{"compound": "diffusion of gallium in bulk rhodium", "method": "r2SCAN", "remark": "this method missed its lab check", "Ga–V pair migration energy (Rh sites) [eV]": 1.64}